DFT results

Y6InSnC2 (Fm-3m), lattice fixed to that of Y6SnGeC2
functional: GGA-PBEsol
lowest ω_opt(Γ) (< 0 if imaginary): 62.62 1/cm

barium yttrium oxide (BaY2O4) (Cmcm)
functional: SCAN+rVV10
effective mass of electrons: 0.60 m_0